Calculated properties

r²SCAN on HSE06 geometries predicts that Si on Ga's site next to a vacancy of As in zinc-blende GaAs (space group F-43m) (charge +1, spin 1/2, about Cs symmetry, nucleus: As with 4 Ga at 2.44 to 2.50 Å, 6.13 Å from the atom with the most spin, mean of 2 alike) (remark: this charge is never the stable one) has a C_Q(⁷⁵As) of 27.6 MHz and a spin density integrated over the atom's Voronoi cell of 0.033 electrons.